First-principles data

FeB2 (space group P6_3/mmc, #194)
functional: r2SCAN meta-GGA
remark: without LO-TO splitting
maximum zone-center phonon frequency (no LO-TO splitting): 762 cm^-1

FePd2Cu (space group P4/mmm, #123)
functional: MACE-MPA-0 (machine-learned potential)
remark: without LO-TO splitting
maximum zone-center phonon frequency (no LO-TO splitting): 229 cm^-1

stannite Cu2CdSiTe4 (space group I-42m, #121), -2% uniaxial strain along [100]
functional: PET-MAD-S 1.6 (machine-learned potential)
remark: without LO-TO splitting
maximum zone-center phonon frequency (no LO-TO splitting): 346 cm^-1

Sn5SSe3Te (space group R3m), on the lattice of Ge5SSe3Te
functional: DFT (PBEsol)
remark: without LO-TO splitting
maximum zone-center phonon frequency (no LO-TO splitting): 249 cm^-1

Ba2TiCuN (space group P4/mmm, #123)
functional: HSEsol
remark: without LO-TO splitting
maximum zone-center phonon frequency (no LO-TO splitting): 433 cm^-1

MgZn2SeTe2 (space group P3m1, #156), +3.6% uniaxial strain along [0001]
functional: DFT (PBEsol)
remark: without LO-TO splitting
maximum zone-center phonon frequency (no LO-TO splitting): 295 cm^-1

Sn5Te (space group C2/m, #12)
functional: r2SCAN meta-GGA
remark: without LO-TO splitting
maximum zone-center phonon frequency (no LO-TO splitting): 93 cm^-1

Sc3In3Ga2N8 (space group P2/m, #10), +1.2% biaxial strain in the (010) plane
functional: DFT (PBEsol)
remark: without LO-TO splitting
maximum zone-center phonon frequency (no LO-TO splitting): 613 cm^-1